Computed values

## CsNa2Au3Sb2 (space group R-3m)
WC results
C33: 31.30 GPa
C44: 22.23 GPa
Poisson's ratio (Voigt–Reuss–Hill average): 0.278
longitudinal wave speed cL in a polycrystal: 2.435 km/s
S-wave velocity of the polycrystalline material: 1.351 km/s
Debye temperature (elastic): 148.2 K